With rev-vdW-DF2, we obtain for the (110) PtAg5 surface in P4/mmm (6.0 Å film) (remark: doubtful) a N(E) within ~0.2 eV of EF of 0.428 states/eV per atom.